Calculated properties

[PBEsol+SOC] Al₄CoSc₃ (space group Im3̄m): magnetic moment = 0.2 μB per atom
[r2SCAN] SnSrS₃ (space group Pnma): lowest zone-center optical phonon frequency (negative if imaginary) = 48.17 cm⁻¹
[PBEsol] InAl2NAs2 (space group Cm): N(E) within ~0.2 eV of EF = 0.093 states/eV per atom
[PBEsol] SnLi₃ (space group Fm3̄m), at 3 gigapascals: N(E) within ~0.2 eV of EF = 0.295 states/eV per atom, mean Fermi velocity ⟨vF⟩ = 8.648 10⁵ m/s